DFT results

According to DFT (LDA), the zirconium niobium iron arsenide ZrNbFe₂As₂ (Pmn2₁) (remark: doubtful: it includes the strain energy of another functional's geometry) has a formation energy per atom of -0.78 eV per atom.
According to hybrid DFT (HSE06), a neutral vacant S site (next to 3 Hg and 1 Zn) in cadmium mercury zinc sulfide CdHg₆ZnS₈ (P4̄2m) (32-atom supercell) has a calculated largest gap near EF of 1.579 eV and a calculated E_LUMO − E_HOMO of 1.579 eV.
At the GAM level, a thin (101̄1)-oriented layer of Fe₄Ni intermetallic (around 8 Å thick, {733} surface in the parent cubic setting, substitutional Cu on the outermost Fe sites) shows a density of states within about 0.2 eV of the Fermi energy of 0.899 states/eV per atom, a spin polarization near EF of -69.30 % and a maximum site-projected spin moment of 2.941 μB.
According to HSEsol, the (0 0 1) facet of lead telluride PbTe₂ (Pa3̄) (7.6 Å thick film) has a calculated Eg (direct) of 1.352 eV.
At the DFT (PBEsol) level, the (1 0 0) facet of AsHfP (P4/nmm) (14.3 Å thick film) shows an E_surf of 1.58 J/m^2.
At the HISS level, an Au atom occupying a Rh lattice site in La₂Rh₃Ni intermetallic (R3̄m) (1 in every 12 substituted) shows a density of states within about 0.4 eV of the Fermi energy of 0.482 states/eV per atom.
According to TASK, the (0 0 1) facet of aluminum bismuth sulfide AlBiS₂ (P2/c) (11.8 Å thick film) has a density of states within about 0.2 eV of the Fermi energy of 0.143 states/eV per atom.
According to SG4, the (0 1 0) facet of Cd₂HgSe₂Te (Cm) (6.6 Å thick film) has an EA of 4.03 eV.
At the DFT (PBEsol) level, the (010) surface of Co4PdNi (Amm2) (5.1 Å film) shows a ⟨dNN⟩ of 2.353 Å, a film thickness (nucleus to nucleus) of 3.992 Å and a separation of the closest pair of atoms of 2.293 Å.
At the DFT (r2SCAN) level, a Ga atom occupying a Sn lattice site in ordered Sn₀.₂₅Ge₀.₇₅O₂ (P2/m) (1 in every 4 substituted) shows a cell length a of 4.479 Å, a b of 2.938 Å, a unit-cell parameter c of 9.006 Å, an average bond length at the dopant site (6 nearest neighbors) of 1.967 Å and an atomic volume change ΔΩ/Ω0 of -0.986 %.
At the DFT (r2SCAN) level, a neutral vacant S site (next to 3 Mn) in a sheet of titanium manganese sulfide TiMn₂S₆ (27-atom supercell, referenced to the pure elements) shows a formation enthalpy of 1.07 eV.
According to MACE-MPA-0 (machine-learned potential), a neutral O vacancy in NbOCl2Br (C2) (30-atom cell, from the pure elements) (remark: doubtful: it includes the strain energy of another functional's geometry) has a formation enthalpy of 4.10 eV.